Task: estimate the r²SCAN+U result for Bi₃Mn₂O₇ (P2₁).
Answer: modulus of rigidity 29.7 GPa, elastic modulus (E) 74.2 GPa, Poisson's coefficient ν 0.25, mass density 8.05 g cm⁻³, inverse volume compressibility 46.1 GPa and AU 0.77

Q: What does r2SCAN meta-GGA give for La₆Ir₃Au (P2₁/m)?
A: The modulus of rigidity is 15.4 GPa, the elastic modulus (E) is 42.2 GPa, the Poisson's coefficient ν is 0.37, the mass density is 8.91 g cm⁻³, the inverse volume compressibility is 49.8 GPa and the AU is 0.94.

Task: estimate the r2SCAN meta-GGA result for TaNi₆Zn (P-6m2).
Answer: modulus of rigidity 80.6 GPa, elastic modulus (E) 215 GPa, Poisson's coefficient ν 0.34, mass density 10.8 g cm⁻³, inverse volume compressibility 219 GPa and AU 0.32

Q: What does r2SCAN meta-GGA give for Co3Sn2 (R-3m)?
A: The modulus of rigidity is 60.6 GPa, the elastic modulus (E) is 154 GPa, the Poisson's coefficient ν is 0.27, the mass density is 8.73 g cm⁻³, the inverse volume compressibility is 111 GPa and the AU is 0.31.

Q: What does r2SCAN meta-GGA give for Mg₂Pd₃Sn₂ (R3m)?
A: The modulus of rigidity is 37.1 GPa, the elastic modulus (E) is 99.4 GPa, the Poisson's coefficient ν is 0.34, the mass density is 7.80 g cm⁻³, the inverse volume compressibility is 103 GPa and the AU is 0.90.

Q: What does r2SCAN meta-GGA give for YCuAu (Cmcm)?
A: The modulus of rigidity is 33.5 GPa, the elastic modulus (E) is 89.7 GPa, the Poisson's coefficient ν is 0.34, the mass density is 9.85 g cm⁻³, the inverse volume compressibility is 90.5 GPa and the AU is 0.74.

Q: What does r2SCAN meta-GGA give for La₉In₃C₂ (P-3m1)?
A: The modulus of rigidity is 31.2 GPa, the elastic modulus (E) is 75.7 GPa, the Poisson's coefficient ν is 0.21, the mass density is 6.38 g cm⁻³, the inverse volume compressibility is 44.3 GPa and the AU is 0.00.

Q: What does r2SCAN meta-GGA give for Ti₃Nb₃B₄ (Amm2)?
A: The modulus of rigidity is 148 GPa, the elastic modulus (E) is 361 GPa, the Poisson's coefficient ν is 0.22, the mass density is 6.36 g cm⁻³, the inverse volume compressibility is 214 GPa and the AU is 0.11.